DFT (PBEsol) predicts that thorium oxide (ThO2) (Fm-3m) has a static dielectric constant of 19.8. Experimentally, it has a static permittivity of 18.9 (298 K, at 300 kHz).
rev-vdW-DF2 gives LiSbO2 (P4mm) (uniaxial [110] strain of +0.8%) a mean transverse strain of -0.507 %.
PBE+D3(BJ) predicts that Mo2S2SeTe (P3m1) (ε_biax = -1.5% in the (0001) plane) (remark: without LO-TO splitting) has a highest zone-center phonon of 434 cm⁻¹.
DFT (r2SCAN) predicts that RhNiAl2 (P4/mmm) has a volume of 12.5 Å³ per atom.
hybrid DFT (HSE06) gives Si5C3 (P-43m) (ε_biax = +1.5% in the (001) plane) a calculated band gap of 0.26 eV.
DFT (PBEsol) predicts that Hf2TiN3 (Immm) has a longest distance from Ti to its first shell of neighbours of 2.206 Å.
SevenNet-l3i5 (machine-learned potential) gives CrTaNbC3 (I4mm) a lowest optical phonon at the zone centre (negative if imaginary) of 88.62 cm⁻¹.
DFT (PBEsol) predicts that ZrSiC2 (P6_3mc) has a formation energy of 0.00 eV per atom.
DFT (PBE) predicts that Ag2AuBi (F-43m) has a density of states within about 0.2 eV of the Fermi level of 0.495 states/eV per atom and a mean Fermi velocity of 6.935 10⁵ m/s.
DFT (PBEsol) gives Al2AsSb (R3m) (uniaxial [0001] strain of -4.5%) a mean transverse strain of 1.107 %.
DFT (r2SCAN) predicts that NbCrSe2 (P-6m2) (+2% biaxial strain in the (10-10) plane) (remark: not the ground state) has a magnetic moment of 1.10 μB per atom.
PBE+D3 predicts that AlBNAs (P-6m2) has a lowest optical phonon at the zone centre (negative if imaginary) of 46.70 cm⁻¹.
DFT (PBEsol) predicts that NbTi3O8 (P2/m) (ε_biax = +0.5% in the (010) plane) has an energy relative to the unstrained cell of 0.456 meV/atom and a mean in-plane stress, positive in tension of 1.840 GPa.
optB88-vdW predicts that Y2TaSbO8 (Cm) (remark: doubtful) has an electron effective mass of 1.53 electron masses.
hybrid DFT (HSE06) gives rock-salt tin monotelluride (Fm-3m) a calculated smallest direct gap of 0.348 eV. Experiment gives it a band gap of 0.3 eV (NaCl type).
MACE-MPA-0 (machine-learned potential) gives CoRu (P3m1) a volume of 12.7 Å³ per atom.
DFT (PBEsol) gives TlInBi2 (P4/mmm) a density of states within about 0.2 eV of the Fermi level of 0.494 states/eV per atom, an elastic constant C11 of 57.93 GPa, an elastic constant C12 of 43.05 GPa, an elastic constant C13 of 46.77 GPa, an elastic constant C33 of 33.94 GPa and an elastic constant C44 of 13.63 GPa.
rSCAN gives Nb2Mo2S5Se3 (P3m1) (remark: doubtful) a density of states within about 0.4 eV of the Fermi level of 0.357 states/eV per atom.
SevenNet-l3i5 (machine-learned potential) gives Ag2ClF (P4/mmm) a lowest optical phonon at the zone centre (negative if imaginary) of -52.76 cm⁻¹.
DFT (PBE) predicts that B2 nickel monoaluminide (Pm-3m) (ε_biax = -0.5% in the (001) plane) has a density of states within about 0.2 eV of the Fermi level of 0.424 states/eV per atom, a mean Fermi velocity of 7.258 10⁵ m/s, an energy relative to the unstrained cell of 0.204 meV/atom and a mean in-plane stress, positive in tension of -0.510 GPa.
PET-OMat-S (machine-learned potential) predicts that CsTi2P2 (I4/mmm) has a lowest optical phonon at the zone centre (negative if imaginary) of 39.49 cm⁻¹.
MACE-MPA-0 (machine-learned potential) predicts that HfSnO4 (P-4m2) has a volume of 11.5 Å³ per atom.
hybrid DFT (HSE06) gives Cs2AgAsCl6 (Fm-3m) (cell parameters taken from Cs2AgSbCl6) a calculated band gap of 2.41 eV.
PW91 gives Rh3Se8 (R-3) a calculated band gap of 0.00 eV.